PBEsol ΔSCF on r²SCAN+rVV10 geometries gives a Si atom (in Cl5Si2; bonded to 3 Cl and Si) of the adsorbed product of the step Ge-H* + Si2Cl6 → Ge-Si(SiCl3)Cl2* + HCl (SiCl3 = trichlorosilyl) on dimerized Ge(100) (2×1) with a monolayer of H, one on each dimer atom (coverage 0.78 per nm²) (remark: not checked against measurements; the product may have lower forms) a core-level Si 2p3/2 binding-energy shift (relative to Si bonded to 3 Cl and Si in gaseous Si2Cl6) of -1.82 eV.

r2SCAN gives a CW(01-12) slab (space group P-6m2, No. 187) (WC-type structure, 16.1 Å slab, with a stepped cut in a cell of 5.79 × 5.82 Å, on one of the slab's two faces, for the C atom 0.56 Å below the outermost atom) (remark: r2SCAN probably overstates the clean faces' magnetism) a Bader charge of -1.40 e and a shortest C-W distance of 2.06 Å.

r2SCAN gives an O atom (bonded to 2 In and 2 Zn; 2.67 Å from the defect) at an O vacancy (charge 0; the missing O was bonded to 3 In and 1 Zn; nearest metals In at 2.0 Å, Zn at 2.4 Å, In at 2.5 Å, In at 2.5 Å and In at 3.0 Å) in amorphous mixed oxide of indium, gallium and zinc in the atomic proportions 1:3:6 (remark: not checked against measurements; a learned potential made the glass; it may ionize in a larger cell; with the core hole its sign may differ) an initial-state O 1s binding-energy shift (relative to its element's mean in the defect-free film) of 0.52 eV and an initial-state O 1s binding-energy shift (relative to the same atom without the defect) of 0.31 eV.

r2SCAN gives a Zn atom (bonded to 4 O; 3.25 Å from the defect) at an O vacancy holding two H (charge 0; as two H on metals; the missing O was bonded to 3 In and 1 Ga; nearest metals Ga at 1.9 Å, In at 2.3 Å, In at 2.4 Å, In at 2.8 Å and Zn at 3.3 Å) in amorphous InGaZnO4 with a low mass density of 5.53 g cm⁻³ (remark: such values missed their lab check; a learned potential made the glass; includes a lasting rearrangement of the glass) a quadrupole coupling C_Q of ⁶⁷Zn of 23.1 MHz and a field-gradient asymmetry η of 0.83.

harmonic transition-state theory on r²SCAN+rVV10//rev-vdW-DF2 gives N2H4* dissociation to NH2NH* + H* on Cl/Ir(111) with 7.8 Cl atoms/nm² (1.03 nm² cell) (remark: the same calculation in rev-vdW-DF2 missed its lab check on clean surfaces' barriers; the barrier may be too high, as the path starts above the reactants' lowest state; the layer rearranges into a higher form than its reference, and a lower one may exist; the search may have missed a lower arrangement of the layer) a log10 of the backward rate constant in s⁻¹ (300 °C, per site at unit coverages) of 6.1.

rev-vdW-DF2 gives the bond scission CH3CH2I(a) → CH2CH2I(a) + H(a) on Mo(110) with an ethylbenzene adlayer of 1.7 molecules/nm² (1.75 nm² cell, PhEt: ethylbenzene) (remark: this method missed its lab check on clean surfaces' barriers; the layer rearranges into a higher form than its reference, and a lower one may exist; the search may have missed a lower arrangement of the layer; the saddle is mainly another motion than the bond's breaking; a reactant or product has no intact minimum; further bonds break past the saddle) an activation barrier from the adsorbed reactant of 0.26 eV.

r²SCAN + one-dimensional multiphonon theory with HSE06 coupling predicts that a nearest-neighbor V_O–N_O pair in α-Al2O3 (space group R-3c, No. 167) (net spin 1 μB at charge +2 and 0 μB at charge +1, in a metastable form at charge +2) (remark: such values missed their lab check badly, and real capture can be far faster) has a direct multiphonon capture cross-section at 300 K (hole capture at charge +1) of 6.4e-18 cm².

harmonic transition-state theory on RPBE//rev-vdW-DF2 predicts that the reaction Ru(PhEt)(chd)* → Ru(cyclo[CH2CHCHCHCHCH])(PhEt)* + H* on Ru(10-15) precovered with 5.9 NH per nm² (1.69 nm² cell, PhEt: ethylbenzene, chd: 1,3-cyclohexadiene) (remark: the barrier may be far too high, as the path may not begin at the reactant's lowest pose; the layer rearranges into a higher form than its reference, and a lower one may exist; the search may have missed a lower arrangement of the layer; the barrier may be too low, as DFT didn't follow the whole path; may be too fast, as any rise to the separated fragments isn't counted) has a log10 of the reaction probability per collision from the gas (300 °C, if the layer doesn't block it) of -19.0.